DFT results

Task: estimate the Meep, on r2SCAN result for Ni3Sn-type lanthanum trialuminide.
Answer: contrast for dense lines and spaces on the mask 92.0 % and mask-induced best-focus difference between two pitches 16.2 nm

Q: What does r2SCAN+rVV10 give for ordered PdSe0.5S0.5 in P-4m2?
A: The magnetic moment is 0.0 μ_B/atom.

Q: What does r2SCAN, for the best-conducting or the mean polarisation give for Fe5Ge2B in I4/mcm (remark: above a zero of ε1 at 2.61 eV that is too damped to count)?
A: The energy of the first plasmon for the polarisation of highest conductivity or averaged over polarisations is 20.38 eV.

Task: estimate the r2SCAN+rVV10 result for sodium hexahydroxogermanate in P-3.
Answer: magnetic moment 0.0 μ_B/atom

Q: What does DFT (r2SCAN) give for Pt2AuPb4 in R-3m?
A: The volume per atom is 25 A^3/atom.

Task: estimate the DFT (r2SCAN) result for Pb2Tm6MnS14 in P3 (remark: without scattering by spins).
Answer: phononic thermal conductivity κ_ph parallel to the crystallographic a axis at room temperature from the BTE at the r2SCAN level 0.56 W/(m·K), b-axis κ_l at room temperature obtained by solving the BTE with the r²SCAN functional 0.56 W/(m·K), lattice thermal conductivity κ_L in the c direction at room temperature from the phonon BTE with the r2SCAN functional 0.83 W/(m·K), r2SCAN-BTE orientationally averaged lattice thermal conductivity at room temperature in the isotopically pure limit 0.65 W/(m·K) and phonon thermal conductivity κ_ph in the direction where it is highest, from the Boltzmann equation with r2SCAN at room temperature 0.83 W/(m·K)

Q: What does DFT (r2SCAN) give for Nd5Pd2O12(1 1 -2) surface in C2/m?
A: The E_surf is 0.9 J/m^2.

Q: What does r2SCAN+rVV10 give for Ag2GeSeS2(1 0 0) surface in Cmc21?
A: The ionization potential (IP) is 5.8 eV.